{"compound": "zincblende GaP", "system": "Pd(Ga), atoms exchanged with reservoirs of the pure elements", "method": "hybrid DFT (HSE06)", "remark": "a hybrid suits this metal reservoir poorly; not checked against measurements", "defect formation energy at the valence band maximum (q = -3) [eV]": 6.46}